First-principles data

the gas-phase dissociation V(O)H3⁻ → V(O)H2 + H⁻; ωB97M-V//ωB97X-D3(BJ) (remark: not checked against measurements); E_diss at 0 K: 3.71 eV